Simulation summary

With r2SCAN, we obtain for an interstitial Na atom in ZnBe3O4 [I-42m] a ΔM_tot of the cell on adding one Na atom of 0.00 μ_B.

Calculations on an interstitial Na atom in MgRuO4 [P2/c] with r2SCAN yield a ΔM_tot of the cell on adding one Na atom of 1 μ_B.

With r2SCAN, we obtain for an interstitial Na atom in MgB7 [Imma] a ΔM_tot of the cell on adding one Na atom of 0.00 μ_B.